Calculated properties

hydroxylated bixbyite In2O3(111) surface with 3.4 bridging OH groups per nm², C atom (in C2H6GaO; bonded to 2 H, C and Ga) of the adsorbed product of the step O-GaEt2* + H2O → O-GaEt(OH)* + C2H6 (earlier: GaEt3 binds at O-H and loses Et as C2H6), surface coverage 0.56 nm⁻² by HSE06 ΔSCF on r2SCAN+rVV10 geometries (remark: its lab check passed, but had no case like this; the product may have lower forms) => core-level C 1s binding energy (from the vacuum level of the adsorbate-free surface, calibrated to one measured line) 288.45 eV
distorted cubic TaN(100) without adsorbates, C atom (bonded to 3 H and C; one of 3 alike) of intact adsorbed dicobalt hexacarbonyl tert-butylacetylene, surface coverage 0.65 nm⁻² by r2SCAN on r2SCAN+rVV10 geometries (remark: the thin slab distorts; the surface is metastable, as it has a lower form; a lower magnetic state wasn't used; partly dissociated, with a bond stretched by over 18%) => Bader charge of C (ground state) -0.05 e, range of the initial-state C 1s shifts over the like atoms (highest less lowest) 0.27 eV
the gas-phase dissociation Fe(chd)(CO)3⁻ (rearranged) → Fe(CO)3⁻ + chd, chd: 1,3-cyclohexadiene by ωB97M-V//ωB97X-D3(BJ) (remark: not checked against measurements; the double hybrid and the other functionals disagree; a ground state's spin is unsure) => dissociation energy at 0 K 1.62 eV
alpha-gallium sesquioxide, substitutional S on the O site by G0W0 from r2SCAN + r2SCAN relaxation energies (remark: an unsure finite-size correction; the host's gap may be too narrow; not converged with the cell's size; not checked against measurements) => transition level above valence band (+5/+4) 1.48 eV, transition level above valence band (+4/0) 1.95 eV
gas-phase reaction GaBr3(py) → GaBr3 + pyridine, py: pyridine by a collision-limit estimate on r2SCAN-D4//PBE0-D3(BJ) (remark: not checked against measurements) => log10 of an upper bound on the high-pressure rate constant in s⁻¹ (200 °C) 3.5, log10 of an upper bound on the high-pressure rate constant in s⁻¹ (300 °C) 6.1, log10 of an upper bound on the high-pressure rate constant in s⁻¹ (400 °C) 7.9
gaseous GeH2Et2, name: diethylgermane by binary-encounter-Bethe (BEB) theory on G0W0 levels//ωB97X-D3(BJ) (remark: not checked against measurements) => electron-impact ionization rate coefficient (Maxwellian electrons, kT = 2 eV) 3.4e-16 m³/s, electron-impact ionization rate coefficient (Maxwellian electrons, kT = 3 eV) 3.1e-15 m³/s, electron-impact ionization rate coefficient (Maxwellian electrons, kT = 5 eV) 2.2e-14 m³/s, electron-impact ionization rate coefficient (Maxwellian electrons, kT = 10 eV) 1.2e-13 m³/s
clean (110)-oriented InP surface, surface P atom (bonded to 3 In, and to In of the adsorbate; 0.1 Å below the adsorbate-free surface's top heavy atom) beside reacted InMe3 (split into C2H6In (on In and P) and CH3 (on P)), surface coverage 0.68 nm⁻² by HSE06 ΔSCF on r2SCAN+rVV10 geometries (remark: its lab check passed, but had no case like this; other products may be lower) => core-level P 2p3/2 binding energy (from the vacuum level of the adsorbate-free surface, calibrated to one measured line) 133.44 eV, core-level P 2p3/2 binding-energy shift (relative to the substrate's own line) 0.09 eV
amorphous phase of TeO2, reaction Te-O + NH3 → Te-NH2 + H-O of one molecule with one Te-O bond, attack at the Te of one TeO4 unit, 2.12 Å bond picked for low final-state energy, leaving O shared by 2 Te with a bridging angle of 141° by r2SCAN+rVV10 (remark: a learned potential made the glass; the highest of 2 saddles; rough, as the saddle's unstable mode wasn't resolved) => zero-point correction to the transition-state energy (relative to the free gas and the empty glass) 0.14 eV
IrSi (iridium monosilicide) (space group Pnma, no. 62), bound F–vacancy pair, with the vacancy on the Ir site,, F adjacent to 1 Si and 1 Ir by RPBE on rescaled r2SCAN geometries (remark: not checked against measurements) => binding energy of interstitial F to the vacancy (positive if they attract, without zero-point energy) 2.30 eV, binding energy of interstitial F to the vacancy (positive if they attract, with zero-point energy from r2SCAN) 2.29 eV
A-lanthanum sesquioxide, Hf–vacancy complex (Hf_La–V_O), net charge 0, electron spin 1/2, host O site with 4 bonds to La averaging 2.39 Å, symmetry close to Cs by HSE06 (remark: this charge is never the stable one) => net spin on all the Hf atoms 0.07 electrons, net spin on all the La atoms 0.55 electrons, net spin on all the O atoms 0.38 electrons
SiHCl3(ads) → SiCl3(ads) + H(ads) on C54 TiSi2(111) (Si termination, CH3 precoverage 8.8 nm⁻²), A = 1.36 nm² by RPBE//rev-vdW-DF2 (remark: the barrier may be too high, as the path starts above the reactants' lowest state; the surface itself rearranges; the layer rearranges into a higher form than its reference, and a lower one may exist; may include a further rebuilding of the surface; a lower path, on which other bonds change too, may exist; the barrier may be too low, as DFT didn't follow the whole path) => energy of the transition state relative to the gas-phase reactant 2.21 eV
ordered AlSb0.5As0.5 (space group P-4m2, no. 115), interstitial P, alloy with an ordered atomic arrangement by r2SCAN+rVV10 with HSE06 band edges (remark: a lower state may be missing) => zero phonon line (hole capture at charge -1) 0.78 eV, relaxation energy (hole capture at charge -1) 0.26 eV, mean phonon energy (hole capture at charge -1) 22 meV, lower bound on the Huang Rhys factor (hole capture at charge -1) 11.9, classical barrier to nonradiative capture (hole capture at charge -1) 0.26 eV, emission width at 300 K (hole capture at charge -1) 0.28 eV
amorphous Ga-Zn oxide (Ga:Zn = 2:1), O atom (bonded to 2 Ga and 1 Zn; 2.99 Å from the defect) at an O vacancy (charge 0; the missing O was bonded to 2 Ga and 2 Zn; nearest metals Ga at 1.6 Å, Ga at 1.8 Å, Zn at 2.5 Å, Zn at 2.6 Å and Zn at 2.8 Å) by r²SCAN (remark: not checked against measurements; a learned potential made the glass; with the core hole its sign may differ) => initial-state O 1s binding-energy shift (relative to its element's mean in the defect-free film) -0.04 eV, initial-state O 1s binding-energy shift (relative to the same atom without the defect) 0.28 eV
hydroxylated α-cristobalite SiO2(101) (single silanols, 4.9 OH/nm²), band of the symmetric C-H stretch of CH3 bonded to N (one mode per cell) at the reacting site after the step O-HfCl3* + MeNH2 → O-HfCl2(NHMe)* + HCl (earlier: HfCl4 binds at O-H and loses Cl as HCl), simulation cell of 1.6 nm² by rev-vdW-DF2 (remark: such values missed their lab check in r2SCAN+rVV10; the product may have lower forms) => harmonic wavenumber 2923 cm-1
bare rutile SnO2(110), C atom (in C5HF6O2; bonded to O and 2 C; one of 2 alike) of reacted hexafluoroacetylacetone (enol) (split into C5HF6O2 (on Sn) and H (on O)), coverage 0.78 per nm² by r2SCAN+rVV10 (remark: other products may be lower) => bond length C-O 1.27 Å, shortest bond length C-C 1.38 Å, longest bond length C-C 1.54 Å, height above the adsorbate-free surface's top heavy atom 1.5 Å
C (carbon) (space group Fd-3m, no. 227), B–Sn complex (B_C–Sn_C), minimum-energy configuration at every charge state by HSE06 (remark: the pair may not be bound) => change in formation energy at a hydrostatic volume change of -1.5% (charge -1, Fermi level at the valence band top) 804 meV, change in formation energy at a hydrostatic volume change of +1.5% (charge -1, Fermi level at the valence band top) -787 meV, change in formation energy at -2% biaxial strain in the (001) plane in the most favourable orientation (charge -1, Fermi level at the valence band top) 1754 meV, change in formation energy at +2% biaxial strain in the (001) plane in the most favourable orientation (charge -1, Fermi level at the valence band top) -2086 meV, change in formation energy at -1% strain under uniaxial stress along [110] in the most favourable orientation (charge -1, Fermi level at the valence band top) 408 meV, change in formation energy at +1% strain under uniaxial stress along [110] in the most favourable orientation (charge -1, Fermi level at the valence band top) -525 meV
[WOF4(H2O)]- in aqueous media, geometry: octahedral, multiplicity: 2 by ωB97M-V/SMD//B3LYP-D4 with 12 explicit outer waters => total intrinsic atomic orbital charge on the outer waters -0.03 e
amorphous Ga-Zn oxide (Ga:Zn = 1:5), O atom (bonded to 1 Ga and 2 Zn; 1.74 Å from the defect) at interstitial H (charge -1; as a hydroxyl; nearest metals Zn at 2.3 Å, Zn at 2.3 Å, Zn at 2.4 Å, Zn at 2.6 Å and Zn at 2.9 Å) by HSE06 on r2SCAN geometries (remark: such values missed their lab check; a learned potential made the glass; it may ionize in a larger cell; metals trap two of the electrons, and in HSE06 such forms are almost never as stable as charge +1; includes a lasting rearrangement of the glass) => quadrupole coupling C_Q of ¹⁷O 4.37 MHz
SiHMe3 adsorbed on bare Cu2O(111), adsorbed without dissociation, 0.81/nm² by r2SCAN+rVV10 (remark: at best metastable, as a reacted form is lower in r2SCAN+rVV10) => net Bader charge on the adsorbate 0.09 e, vacuum level shift on adsorption -0.69 eV
amorphous oxide of Ga and Zn in the atomic ratio 5:1, Zn atom (bonded to 6 O at 2.05 to 2.42 Å), defect-free, melt-quenched sample 6 by LAK on r2SCAN geometries (remark: such values missed their lab check; a learned potential made the glass) => quadrupole coupling C_Q of ⁶⁷Zn 11.0 MHz
the gas-phase insertion SiH2I2 + SiF2 → SiH2ISiF2I by ωB97X-D3(BJ) => Si-I distance (reacting bond in the first reactant) 2.41 Å, Si-I Mayer bond order (reacting bond in the first reactant) 1.18, Hirshfeld charge on the Si in the first reactant 0.24 e
cubic yttrium sesquioxide, substitutional Co on the Y site, charge +2, spin 3, on the Y site with 6 O at a mean 2.28 Å, about C1 symmetry, nucleus: Y with 6 O at 2.20 to 2.45 Å, 3.81 Å from the atom with the most spin by HSE06 (remark: hardly checked against measurements for such a metal; a lower, rearranged state exists; the isotropic part lacks core polarization) => principal ⁸⁹Y hyperfine value (smallest in size) 0.75 MHz, principal ⁸⁹Y hyperfine value (middle in size) 1.30 MHz, principal ⁸⁹Y hyperfine value (largest in size) 1.34 MHz
monoclinic HfO2 (space group P21/c), Sc on Hf's site next to interstitial Cu, charge +1, spin 1/2, about C1 symmetry, nucleus: Cu with 4 O at 1.90 to 1.93 Å, 1 Sc at 2.51 Å and 1 Hf at 2.59 Å, part of the defect and with the most spin by HSE06 (remark: not checked against measurements) => quadrupole coupling eQVzz/h of ⁶³Cu 23.2 MHz, field-gradient asymmetry η 0.11
polar o-HfO2 with 6.25% of the cations replaced by Gd and 1.56% of the O sites left vacant as compensation, ε = -2% (biaxial), (001) film, Hf30Gd2O63 SQS supercell, uniform P reversal along the tetragonal-mediated path by LDA (remark: not checked against measurements) => switching barrier 53.9 meV per formula unit, energy of the reversed state relative to the start, with the dopants left in place 24.7 meV per formula unit, spontaneous polarization (half the charge switched along c) 56.0 μC/cm²
hexagonal WS2 (2H, P63/mmc) with 6.25% F occupancy of the S site (2.3×10²¹ F atoms/cm³), bulk vdW solid, neutral dopant array, undoped-host lattice parameters from r2SCAN+rVV10, site point group m, SOC off by LAK on r2SCAN+rVV10 geometries (remark: not checked against measurements; another form is close in energy, and other methods may prefer it) => magnetic moment per dopant 1 μB, magnetic moment on F 0.06 μB, magnetic moment on F's neighbors 0.83 μB
amorphous oxide of In and Ga in the atomic ratio 1:1, Ga atom (bonded to 4 O; 3.59 Å from the defect) at an O vacancy with one H 2.5 Å away (charge -1; as H on metal; the missing O was bonded to 3 In; the metals nearest to the vacant site are In at 1.6 Å, In at 1.9 Å, In at 2.2 Å, Ga at 3.2 Å and In at 3.5 Å) by HSE06 on r2SCAN geometries (remark: such values missed their lab check; a learned potential made the glass; metals trap two of the electrons, and in HSE06 such forms are almost never as stable as charge +1) => quadrupole coupling C_Q of ⁷¹Ga -14.8 MHz
bimolecular oxidative-addition reaction between RhH(PF3)3(g) and H2(g) producing RhH3(PF3)3(g) by r2SCAN-D4//ωB97X-D3(BJ) (remark: the same calculation in ωB97M-V missed its lab check on activation energies; DFT didn't confirm the whole path) => transition-state enthalpy at 298 K (relative to the separated reactants, singlet path, step 2 of 2) -40.7 kJ/mol
Si dangling bond (backed by three O) with added F near the interface of SiO2 on Si0.75Ge0.25(001) strained to Si, z = 3.6 Å into amorphous SiO2, with z = 0 at interface 2 by HISS (remark: one site in one model; the site was built around H, so may be tight; a lower structure may be missing; not checked against measurements) => binding energy (positive if bound) relative to a free F atom (charge 0 before and after) 7.09 eV, binding energy (positive if bound) relative to a free F atom (Fermi level at the VBM of Si0.75Ge0.25) 7.09 eV, binding energy (positive if bound) relative to a free F atom (Fermi level at mid-gap of Si0.75Ge0.25) 7.09 eV, binding energy (positive if bound) relative to a free F atom (Fermi level at the CBM of Si0.75Ge0.25) 7.09 eV
Ti_Mo substitution at the coincidence-site-lattice interface between tetragonal MoSi2(110) and bcc Ta(110), interfacial solute density of one atom per 1.06 nm², 3:7 surface cells in coincidence at 24.7°, tantalum layer strained by 1.4% and -3.1% by r²SCAN (remark: this method missed its lab check; an idealized interface, with no sites tried inside the Ta; the conductor would break within itself first) => Rice-Wang change in the work of separation per solute atom (negative if embrittling) (solute on the MoSi2 fracture surface) -0.51 eV, change in the work of separation per area (solute on the MoSi2 fracture surface) -0.08 J/m²
splitting of surface-bound N2O into surface-bound NO and one nitrogen adatom on ruthenium (0001) precovered with methylcyclopentadienyl at an areal density of 1.9 nm⁻², A = 1.59 nm² by harmonic transition-state theory on r2SCAN+rVV10//rev-vdW-DF2 (remark: the same calculation in rev-vdW-DF2 missed its lab check on clean surfaces' barriers) => log10 of the forward rate constant in s⁻¹ (200 °C) 10.7, log10 of the forward rate constant in s⁻¹ (300 °C) 11.1, log10 of the forward rate constant in s⁻¹ (400 °C) 11.3, log10 of the backward rate constant in s⁻¹ (300 °C, per site at unit coverages) -8.5, log10 of the reaction probability per collision from the gas (300 °C, if the layer doesn't block it) 0.0
otherwise clean Si(001)-2×1, band of the rock of SiH2 bonded to Ge and Si (mixed with the motion of the slab's own bonds; one mode per cell) at the reacting site before the step SiH2* → SiH* + H* (bridging neighbouring atoms of two dimers in one row (Si and Ge)), 2.4 nm² cell by rev-vdW-DF2 (remark: not checked against measurements) => infrared intensity (per cell, field normal to the surface) 0.5 km/mol
bare Ti(0001), ordered monolayer of the amine C12H27N (R-NH2 → RNH2*, R = dodecyl), 4.49 molecules per nm², 1 per cell by optB88-vdW on rev-vdW-DF2 geometries (remark: not checked against measurements; r2SCAN+rVV10's magnetism here may be an artefact; noisy by about 0.05 eV) => work function of the uncoated surface 4.58 eV